Relaxed structures from a DFT study of these cases:
- an O vacancy with added 2 H near the interface of amorphous HfO2 on amorphous Al2O3
- an O vacancy near the interface of amorphous HfO2 on amorphous Al2O3

They can include metastable forms and reference structures, such as a clean host or a free molecule. Learned potentials proposed many of the starting structures, and made any amorphous part.

A periodic cell (Al52H2Hf40O157, charge +2), relaxed in r2SCAN:
251
Lattice="11 0 0 0 11 0 0 0 23.3476" pbc="T T T"
Al 3.302 7.179 0.008
O 0.763 4.522 0.146
Hf 0.06 6.565 0.227
Hf 4.705 2.301 0.436
Hf 1.199 9.512 0.351
O 2.429 0.177 0.547
O 9.683 3.084 0.515
O 3.762 5.476 0.528
O 7.131 7.276 0.615
Hf 8.184 1.846 0.807
Hf 4.538 10.001 0.975
Hf 8.095 8.951 1.105
O 1.756 7.612 1.159
O 10.085 8.25 1.16
O 4.432 7.849 1.311
O 8.614 10.987 1.47
O 7.495 4.994 1.582
O 0.999 1.947 1.677
Hf 5.373 5.834 1.829
O 6.334 9.837 1.815
O 5.083 3.774 1.936
O 4.431 1.169 2.009
O 10.21 5.672 2.02
Hf 0.092 3.78 2.141
O 0.929 9.836 2.378
O 7.093 1.783 2.623
O 3.481 9.959 2.669
Hf 2.363 0.731 2.752
O 1.678 4.408 3.017
Hf 2.928 8.022 3.054
Hf 10.713 8.277 3.153
O 8.462 9.034 3.181
Hf 8.451 5.274 3.316
O 3.95 6.312 3.324
Hf 7.4 10.905 3.371
O 9.564 3.501 3.536
O 6.624 6.479 3.505
Hf 5.293 2.654 3.645
O 1.247 7.131 3.69
O 3.491 1.833 4.133
O 9.445 6.957 4.208
O 7.098 3.987 4.337
O 1.257 0.876 4.43
O 8.986 0.571 4.481
O 4.501 4.25 4.576
Hf 2.586 5.213 4.567
Hf 7.485 7.947 4.74
O 6.409 9.774 4.776
Hf 8.403 2.524 5.03
O 3.218 8.527 4.96
O 10.799 9.136 4.972
O 6.461 1.572 5.13
Hf 10.778 0.093 5.453
O 1.903 3.549 5.547
Hf 5.709 5.582 5.575
O 7.758 6.055 5.771
O 5.77 7.603 5.862
O 1.304 6.075 6.047
Hf 4.636 9.288 6.022
O 4.159 0.263 6.096
Hf 2.63 1.661 6.073
Hf 10.469 7.186 6.14
O 10.31 2.096 6.177
O 10.033 5.109 6.172
O 8.62 8.57 6.266
O 3.812 5.869 6.452
O 1.43 0.039 6.813
O 4.332 2.806 6.925
O 8.117 3.182 6.905
Hf 0.653 4.154 6.986
Hf 5.67 1.246 7.125
O 0.866 8.206 7.346
O 7.752 0.817 7.445
O 9.916 10.634 7.414
O 6.271 5.039 7.479
Hf 8.363 5.115 7.491
Hf 2.551 6.974 7.631
Hf 7.921 9.835 7.581
O 5.882 10.146 7.697
O 1.619 2.465 7.849
O 3.679 8.733 7.835
Hf 9.437 1.778 8.038
O 9.522 6.858 7.966
Hf 0.688 9.979 8.337
O 10.066 3.841 8.41
O 1.517 5.343 8.4
Hf 4.868 4.038 8.512
O 3.878 0.859 8.733
O 6 2.356 8.837
O 4.134 5.927 9.254
O 0.037 0.839 9.376
O 8.402 9.278 9.39
Hf 4.301 9.984 9.404
Hf 2.205 1.701 9.643
O 3.277 3.513 9.702
O 8.185 5.439 9.752
O 2.137 10.377 9.752
O 2.257 7.34 9.918
Hf 9.489 7.431 9.904
O 0.016 8.703 9.912
O 8.924 2.166 9.97
O 5.811 8.535 9.974
Hf 2.267 5.248 10.262
Hf 9.75 4.021 10.408
O 5.866 0.027 10.463
O 0.911 3.743 10.558
O 5.752 4.049 10.579
Hf 5.527 1.988 10.814
Hf 4.557 7.182 10.813
O 10.538 5.997 10.957
Hf 7.24 9.658 11.067
Al 7.017 5.016 11.243
O 3.67 9 11.217
Hf 10.204 0.885 11.288
O 3.689 1.556 11.344
Hf 1.56 8.932 11.326
O 8.508 7.964 11.582
O 1.262 1.452 11.678
H 8.308 4.069 11.661
O 8.262 0.305 11.794
O 6.301 6.573 11.77
O 3.258 5.975 11.963
O 10.177 2.809 12.078
O 10.959 10.119 12.07
Al 0.917 3.189 12.27
O 6.411 2.08 12.704
Al 10.787 6.239 12.71
Al 2.725 1.199 12.812
O 1.114 7.461 12.762
Al 7.479 7.335 12.924
O 6.788 9.087 12.981
H 6.527 3.658 13.118
O 0.75 4.808 13.098
O 6.81 4.593 13.23
O 2.121 10.394 13.187
Al 8.124 1.345 13.318
O 9.071 6.091 13.386
O 2.214 2.885 13.5
O 9.882 0.806 13.648
Al 2.717 6.632 13.553
O 4.2 0.589 13.759
Al 0.313 10.617 13.816
O 3.664 8.123 13.872
Al 8.332 4.577 14.121
Al 5.6 1.499 14.213
Al 3.603 9.896 14.182
O 8.655 2.851 14.264
O 4.385 5.766 14.426
O 7.044 0.477 14.519
Al 6.83 9.72 14.636
Al 1.587 4.216 14.7
O 6.813 7.194 14.66
Al 10.266 2.111 14.93
O 0.889 1.101 14.969
O 1.896 6.034 15.048
Al 4.949 7.406 14.957
O 10.794 9.607 15.181
O 5.218 9.425 15.288
O 5.266 2.793 15.366
O 10.944 3.774 15.393
Al 4.565 4.437 15.506
O 8.2 9.151 15.6
O 8.366 5.16 15.827
O 2.967 10.372 15.763
Al 8.167 7.311 15.909
O 2.884 3.897 16.008
Al 1.988 0.704 16.225
O 9.941 7.042 16.162
O 9.596 1.197 16.293
Al 9.284 10.395 16.345
Al 10.252 5.161 16.474
Al 0.04 8.416 16.477
O 4.303 7.301 16.632
Al 2.298 6.289 16.844
O 5.668 4.844 16.939
Al 4.358 10.171 16.947
O 5.16 0.695 17.173
Al 5.457 2.355 17.169
O 1.6 7.94 17.178
Al 7.464 4.647 17.3
O 0.749 5.511 17.337
O 7.192 2.825 17.354
O 7.305 7.138 17.459
Al 8.465 1.631 17.552
O 2.425 1.659 17.559
O 10.351 9.704 17.603
O 7.961 10.947 17.584
Al 2.557 3.486 17.774
Al 5.577 7.597 17.813
O 9.634 4.371 17.957
O 5.499 9.317 18.055
O 3.163 5.324 18.153
O 2.868 10.149 18.163
O 4.359 3.159 18.432
Al 4.875 5 18.58
Al 2.073 8.694 18.704
Al 6.883 10.198 18.731
O 1.175 3.56 18.918
Al 0.152 5.053 19.026
O 7.59 5.098 19.023
O 9.111 2.033 19.105
O 5.379 6.615 19.22
Al 10.671 10.394 19.226
Al 2.678 0.543 19.257
Al 7.972 6.937 19.28
O 0.838 0.676 19.463
O 9.701 6.863 19.48
O 7.657 8.82 19.518
Al 8.822 3.829 19.55
O 0.64 9.009 19.69
O 3.057 7.946 19.917
O 1.079 6.273 19.968
O 6.696 0.432 20.06
Al 0.956 2.345 20.181
O 2.72 2.009 20.251
O 5.336 4.453 20.305
Al 3.951 3.215 20.419
O 9.437 10.787 20.385
Al 8.255 1.288 20.527
O 10.278 4.182 20.532
Al 10.959 7.562 20.455
O 3.782 10.661 20.504
Al 2.671 6.312 20.739
O 7.823 3.053 20.83
Al 5.721 6.11 21.038
O 7.291 6.956 21.041
O 2.961 4.538 21.125
Al 3.978 8.897 21.134
Al 5.287 0.314 21.246
Al 7.26 8.701 21.242
O 5.069 2.244 21.404
O 5.67 9.383 21.51
Al 6.389 3.494 21.652
O 4.313 6.991 21.709
O 0.489 2.412 21.908
Al 9.546 10.64 22.14
O 0.039 8.092 22.16
O 8.482 1.028 22.299
Al 10.386 3.872 22.354
O 6.379 5.1 22.442
O 1.941 6.368 22.41
O 8.394 9.321 22.446
O 9.454 5.54 22.709
O 3.114 8.991 22.766
Al 2.512 4.586 22.903
O 0.088 10.961 22.885
O 5.176 0.401 23.023
O 2.84 2.815 23.221
Al 1.361 1.565 23.285
O 6.635 2.724 23.292
Al 7.79 5.749 23.319

A periodic cell (Al52H2Hf40O157, charge +3, net moment 1 μB), relaxed in r2SCAN:
251
Lattice="11 0 0 0 11 0 0 0 23.3476" pbc="T T T"
Al 3.329 7.127 0.042
O 0.756 4.491 0.148
Hf 0.071 6.533 0.213
Hf 4.692 2.266 0.435
Hf 1.197 9.47 0.356
O 9.667 3.075 0.514
O 2.425 0.142 0.559
O 3.776 5.418 0.558
O 7.127 7.248 0.625
Hf 8.175 1.822 0.801
Hf 4.534 9.973 0.979
O 10.1 8.216 1.143
Hf 8.112 8.914 1.09
O 1.748 7.579 1.219
O 4.437 7.761 1.387
O 8.595 10.959 1.477
O 7.501 4.974 1.583
O 0.963 1.903 1.671
Hf 5.431 5.782 1.812
O 6.331 9.778 1.797
O 4.449 1.104 2.018
O 5.072 3.732 2.013
O 10.232 5.674 2.048
Hf 0.061 3.74 2.112
O 0.898 9.813 2.382
O 7.087 1.739 2.642
Hf 2.312 0.658 2.727
O 3.463 9.885 2.679
O 1.673 4.362 2.97
Hf 3.008 7.93 3.079
Hf 10.771 8.155 3.111
O 8.474 8.99 3.165
Hf 8.445 5.257 3.341
Hf 7.398 10.841 3.334
O 4.037 6.174 3.447
O 9.528 3.472 3.523
O 6.634 6.471 3.483
Hf 5.279 2.525 3.624
O 1.321 7.018 3.711
O 3.426 1.793 4.084
O 9.471 6.938 4.209
O 7.022 3.955 4.319
O 1.211 0.83 4.415
O 8.953 0.505 4.473
Hf 2.489 5.168 4.527
O 4.414 4.115 4.705
Hf 7.511 7.924 4.723
O 6.396 9.722 4.752
O 10.847 9.052 4.944
Hf 8.38 2.469 4.993
O 3.258 8.405 4.996
O 6.439 1.527 5.135
Hf 10.735 0.019 5.432
O 1.813 3.525 5.509
Hf 5.732 5.562 5.554
O 7.782 5.983 5.674
O 5.785 7.551 5.877
O 4.127 0.231 6.03
Hf 2.548 1.603 5.997
Hf 4.655 9.272 6.015
O 10.256 2.014 6.132
O 10.107 5.137 6.149
O 1.397 6.088 6.093
Hf 10.54 7.218 6.145
O 8.624 8.556 6.253
O 4.299 2.849 6.709
O 3.897 5.659 6.697
O 1.393 0.014 6.791
O 8.143 3.186 6.851
Hf 0.696 4.2 7.03
Hf 5.642 1.215 7.099
Hf 8.422 5.108 7.423
O 0.909 8.211 7.386
O 9.896 10.603 7.401
O 7.718 0.818 7.46
O 6.341 5.051 7.46
Hf 7.916 9.828 7.566
Hf 2.61 6.976 7.696
O 5.872 10.137 7.659
O 1.613 2.469 7.795
O 9.556 6.882 7.939
O 3.702 8.739 7.855
Hf 9.422 1.774 8.007
O 10.088 3.838 8.385
Hf 4.75 4.206 8.355
Hf 0.684 9.988 8.354
O 1.489 5.41 8.466
O 3.836 0.871 8.583
O 5.856 2.451 8.695
O 10.979 0.857 9.346
O 4.101 6.01 9.29
O 8.382 9.28 9.377
Hf 4.282 10.033 9.406
Hf 2.191 1.729 9.592
O 3.249 3.571 9.636
O 8.215 5.463 9.616
O 2.136 10.422 9.743
O 8.831 2.233 9.922
Hf 9.513 7.466 9.881
O 0.022 8.738 9.945
O 2.271 7.373 10.009
O 5.772 8.554 10.009
Hf 2.239 5.261 10.326
O 5.879 0.094 10.364
Hf 9.73 4.017 10.381
O 5.726 4.134 10.422
O 0.876 3.737 10.499
Hf 5.535 2.078 10.711
Al 7.002 5.16 10.896
O 10.509 6.004 10.943
Hf 4.485 7.243 10.876
Hf 7.208 9.669 11.056
O 3.694 1.573 11.206
Hf 10.173 0.863 11.276
O 3.653 9.079 11.253
Hf 1.545 8.963 11.411
O 8.445 7.928 11.528
O 1.247 1.451 11.592
O 8.22 0.332 11.742
H 8.139 4.289 11.729
O 6.276 6.49 11.807
O 10.135 2.812 12.017
O 3.267 5.978 12.016
O 10.941 10.148 12.091
Al 0.89 3.171 12.21
O 6.393 2.222 12.631
Al 2.737 1.213 12.698
Al 10.779 6.23 12.704
O 1.099 7.452 12.792
Al 7.465 7.308 12.935
O 0.734 4.783 13.033
O 6.78 9.08 12.965
O 2.093 10.453 13.185
Al 8.087 1.388 13.262
H 6.533 3.777 13.298
O 2.241 2.888 13.361
O 9.064 6.1 13.383
O 4.225 0.628 13.602
O 9.827 0.827 13.6
Al 2.768 6.603 13.634
O 6.683 4.576 13.868
Al 0.304 10.709 13.86
O 3.534 8.204 13.968
Al 5.567 1.577 14.131
O 8.629 2.866 14.199
Al 8.445 4.603 14.213
Al 3.556 10.019 14.24
O 6.988 0.53 14.426
O 4.417 5.908 14.453
Al 6.809 9.775 14.612
Al 1.527 4.093 14.669
O 6.806 7.243 14.696
O 0.829 1.215 14.899
Al 10.206 2.142 14.896
Al 4.906 7.573 15.017
Al 5.391 4.66 15.138
O 1.97 5.835 15.066
O 10.77 9.668 15.182
O 5.21 2.862 15.317
O 10.776 3.883 15.281
O 5.179 9.495 15.257
O 8.171 9.228 15.598
O 3.033 10.79 15.753
O 8.416 5.247 15.872
Al 8.171 7.394 15.946
Al 2.172 1.334 16.045
O 2.361 3.195 15.989
O 9.959 7.12 16.153
O 9.565 1.24 16.27
Al 9.298 10.434 16.351
Al 10.247 5.23 16.473
Al 0.06 8.487 16.475
O 4.32 7.372 16.678
Al 2.273 6.273 16.811
O 5.852 4.911 16.879
Al 4.333 10.324 16.983
Al 5.489 2.434 17.106
O 1.625 7.944 17.128
O 5.282 0.764 17.165
O 7.234 2.867 17.329
Al 7.625 4.664 17.379
O 0.721 5.538 17.364
O 7.342 7.208 17.514
Al 8.478 1.66 17.567
O 10.344 9.715 17.612
O 8.012 10.974 17.627
O 2.494 1.546 17.745
Al 2.542 3.386 17.781
Al 5.595 7.66 17.846
O 9.587 4.391 17.949
O 3.193 5.186 17.885
O 5.532 9.385 18.029
O 2.973 10.076 18.2
O 4.413 3.175 18.396
Al 4.895 4.993 18.458
Al 2.126 8.663 18.682
Al 6.902 10.233 18.735
O 1.174 3.548 18.944
Al 0.167 5.049 19.045
O 9.104 2.068 19.132
O 7.616 5.134 19.1
O 5.318 6.593 19.193
Al 10.695 10.384 19.225
Al 2.686 0.506 19.255
Al 8.009 6.976 19.304
O 0.857 0.64 19.545
O 9.733 6.88 19.51
O 7.651 8.847 19.549
Al 8.827 3.847 19.61
O 0.679 8.993 19.656
O 1.125 6.254 19.98
O 3.06 7.923 19.956
O 6.701 0.438 20.096
Al 1.007 2.309 20.196
O 2.761 1.994 20.285
O 5.366 4.434 20.275
Al 3.987 3.211 20.394
Al 0.015 7.566 20.448
O 9.452 10.79 20.386
Al 8.267 1.285 20.541
O 10.284 4.229 20.549
O 3.776 10.639 20.558
Al 2.696 6.309 20.795
O 7.864 3.057 20.909
Al 5.72 6.087 21
O 7.275 6.962 21.045
O 2.994 4.529 21.136
Al 3.981 8.888 21.162
Al 5.284 0.307 21.26
Al 7.251 8.704 21.258
O 5.074 2.245 21.439
O 5.667 9.373 21.572
Al 6.389 3.491 21.664
O 4.327 6.963 21.739
O 0.478 2.399 21.908
Al 9.563 10.624 22.13
O 0.107 8.088 22.166
O 8.479 0.997 22.319
Al 10.38 3.853 22.342
O 8.424 9.293 22.447
O 6.367 5.095 22.452
O 1.957 6.335 22.456
O 9.458 5.533 22.725
O 3.142 8.944 22.829
Al 2.519 4.542 22.912
O 0.097 10.944 22.898
O 5.167 0.389 23.044
O 2.823 2.776 23.245
Al 1.337 1.522 23.275
O 6.618 2.725 23.332
Al 7.79 5.736 23.306

A periodic cell (Al52H2Hf40O157, charge +3, net moment 1 μB), relaxed in r2SCAN:
251
Lattice="11 0 0 0 11 0 0 0 23.3476" pbc="T T T"
Al 3.332 7.168 0.047
O 0.781 4.51 0.146
Hf 0.096 6.551 0.23
Hf 1.23 9.485 0.339
Hf 4.721 2.278 0.439
O 9.699 3.098 0.517
O 2.468 0.151 0.581
O 3.782 5.46 0.563
O 7.135 7.274 0.614
Hf 8.206 1.851 0.814
Hf 4.541 9.999 1.012
Hf 8.123 8.936 1.093
O 1.787 7.611 1.202
O 10.11 8.232 1.155
O 4.447 7.826 1.368
O 8.617 10.984 1.481
O 7.542 5.006 1.568
O 0.984 1.907 1.675
Hf 5.448 5.808 1.77
O 6.353 9.813 1.796
O 5.116 3.752 1.945
O 4.472 1.133 2.029
O 10.258 5.669 2.038
Hf 0.087 3.742 2.1
O 0.951 9.843 2.374
Hf 2.338 0.674 2.749
O 7.154 1.796 2.682
O 3.525 9.919 2.78
O 1.736 4.359 2.91
Hf 3.013 7.97 3.113
Hf 10.796 8.236 3.115
O 8.487 9.039 3.167
Hf 8.501 5.298 3.313
Hf 7.41 10.88 3.324
O 4.066 6.278 3.415
O 6.666 6.511 3.446
O 9.574 3.498 3.517
Hf 5.273 2.605 3.635
O 1.322 7.066 3.65
O 3.456 1.787 4.113
O 9.498 6.99 4.179
O 7.081 4.008 4.293
O 1.219 0.828 4.419
O 8.953 0.529 4.514
Hf 2.551 5.131 4.465
O 4.459 4.178 4.575
Hf 7.508 7.982 4.715
O 6.358 9.768 4.703
Hf 8.391 2.5 4.959
O 10.852 9.094 4.952
O 3.205 8.306 5.139
O 6.429 1.593 5.174
Hf 5.756 5.587 5.334
Hf 10.749 0.051 5.457
O 1.829 3.531 5.502
O 7.818 6.074 5.632
O 5.779 7.581 5.84
Hf 2.579 1.647 6.018
O 1.317 6.07 5.958
Hf 4.673 9.307 5.997
O 10.048 5.121 6.13
Hf 10.454 7.222 6.118
O 4.127 0.256 6.152
O 10.318 2.054 6.157
O 8.611 8.643 6.241
O 3.875 5.662 6.635
O 1.415 0.031 6.828
O 4.211 2.752 6.816
O 8.158 3.132 6.838
Hf 0.634 4.17 6.984
Hf 5.635 1.315 7.13
O 6.323 4.911 7.153
Hf 8.371 5.084 7.373
Hf 2.545 7.062 7.379
O 0.816 8.239 7.359
O 9.912 10.651 7.429
O 7.69 0.822 7.631
Hf 7.936 9.839 7.645
O 5.888 10.095 7.674
O 3.623 8.823 7.791
O 1.644 2.487 7.864
O 9.488 6.905 7.92
Hf 9.431 1.78 8.018
Hf 4.665 4.321 8.11
O 10.052 3.822 8.372
O 1.339 5.485 8.372
Hf 0.717 10.031 8.379
O 5.919 2.723 8.688
O 4.106 0.963 8.897
O 3.245 6.668 9.294
O 0.004 0.832 9.412
O 8.537 9.287 9.439
Hf 4.306 9.937 9.391
O 3.363 3.756 9.649
O 8.268 5.421 9.569
O 5.5 5.603 9.61
Hf 2.116 1.751 9.695
O 2.183 10.562 9.707
Hf 9.622 7.424 9.862
O 8.902 2.17 9.979
O 0.309 8.547 9.997
O 5.826 8.562 10.07
Hf 2.114 5.218 10.224
Hf 5.345 1.904 10.444
Hf 9.687 3.995 10.4
O 5.894 0.005 10.511
O 0.941 3.556 10.482
Al 6.867 5.21 10.67
Hf 4.673 7.054 10.78
O 10.683 5.932 10.884
O 3.463 8.82 10.988
O 6.261 3.633 11.109
Hf 7.307 9.626 11.12
Hf 10.125 0.929 11.339
O 3.564 1.701 11.292
O 8.548 7.835 11.512
Hf 1.503 9.06 11.617
O 1.181 1.405 11.743
O 8.234 0.296 11.84
O 3.16 6.052 11.864
O 6.35 6.42 11.894
H 6.538 3.193 11.969
O 10.126 2.877 12.093
O 10.884 10.152 12.142
Al 0.893 3.166 12.262
Al 10.792 6.198 12.682
Al 2.725 1.244 12.796
O 1.068 7.467 12.795
O 6.465 2.108 12.891
Al 7.556 7.215 12.948
O 0.799 4.801 13.028
O 6.912 9.01 13
O 2.091 10.419 13.24
Al 8.064 1.325 13.407
O 2.239 2.901 13.432
O 9.109 6.062 13.407
H 6.599 3.622 13.548
O 4.219 0.586 13.637
Al 2.797 6.561 13.579
O 9.837 0.836 13.663
O 3.552 8.175 13.92
Al 0.282 10.729 13.916
O 6.723 4.507 13.985
Al 5.576 1.469 14.276
O 8.648 2.826 14.327
Al 8.492 4.561 14.258
Al 3.582 9.98 14.292
O 4.438 5.855 14.385
O 7.014 0.414 14.589
Al 1.554 4.107 14.706
O 6.831 7.218 14.724
Al 6.853 9.658 14.668
O 0.863 1.203 14.935
Al 10.235 2.141 14.959
Al 4.924 7.519 14.984
O 2.016 5.846 15.063
Al 5.38 4.614 15.171
O 10.783 9.657 15.212
O 10.802 3.898 15.287
O 5.185 9.431 15.252
O 5.183 2.812 15.403
O 8.212 9.162 15.673
O 3.062 10.78 15.791
O 8.455 5.258 15.906
O 2.367 3.195 16.029
Al 8.206 7.337 15.979
Al 2.198 1.333 16.087
O 10.002 7.103 16.183
O 9.626 1.217 16.333
Al 9.304 10.412 16.4
Al 10.289 5.238 16.5
Al 0.083 8.479 16.504
O 4.325 7.306 16.65
Al 2.337 6.283 16.816
O 5.862 4.898 16.903
Al 4.337 10.315 17.038
O 1.657 7.946 17.144
O 5.314 0.734 17.228
Al 5.511 2.41 17.173
O 7.258 2.86 17.363
Al 7.637 4.665 17.395
O 0.779 5.529 17.368
O 7.352 7.171 17.533
Al 8.506 1.651 17.597
O 10.368 9.7 17.644
O 8.025 10.969 17.651
O 2.539 1.546 17.779
Al 2.568 3.391 17.811
Al 5.601 7.62 17.831
O 3.227 5.175 17.907
O 9.635 4.396 17.973
O 5.539 9.345 18.026
O 2.977 10.076 18.231
O 4.437 3.163 18.446
Al 4.923 4.978 18.494
Al 2.132 8.659 18.706
Al 6.898 10.226 18.742
O 1.202 3.545 18.966
Al 0.203 5.047 19.052
O 7.642 5.126 19.114
O 9.139 2.068 19.154
O 5.334 6.588 19.205
Al 10.716 10.385 19.249
Al 2.707 0.509 19.292
Al 8.022 6.973 19.319
O 9.745 6.894 19.525
O 0.876 0.644 19.563
Al 8.86 3.849 19.623
O 7.659 8.842 19.552
O 0.701 8.997 19.688
O 1.145 6.267 19.982
O 3.09 7.925 19.959
O 6.723 0.441 20.104
Al 1.022 2.311 20.219
O 2.774 1.995 20.325
O 5.39 4.439 20.301
Al 4.004 3.21 20.423
O 9.469 10.789 20.4
Al 0.027 7.568 20.468
Al 8.289 1.289 20.557
O 10.315 4.238 20.56
O 3.809 10.648 20.563
Al 2.716 6.32 20.801
O 7.887 3.065 20.917
Al 5.733 6.096 21.021
O 3.018 4.543 21.146
O 7.297 6.96 21.066
Al 4.01 8.894 21.163
Al 5.315 0.307 21.278
Al 7.277 8.709 21.266
O 5.101 2.247 21.454
O 5.695 9.379 21.564
Al 6.415 3.5 21.676
O 4.345 6.981 21.749
O 0.5 2.411 21.926
Al 9.591 10.637 22.144
O 0.121 8.106 22.18
O 8.516 1.014 22.331
Al 10.411 3.873 22.348
O 6.374 5.105 22.477
O 1.97 6.354 22.453
O 8.446 9.308 22.454
O 9.486 5.559 22.721
O 3.15 8.975 22.808
Al 2.541 4.563 22.921
O 0.133 10.963 22.896
O 5.197 0.386 23.058
Al 1.374 1.536 23.284
O 6.654 2.723 23.328
O 2.849 2.795 23.253
Al 7.815 5.767 23.29
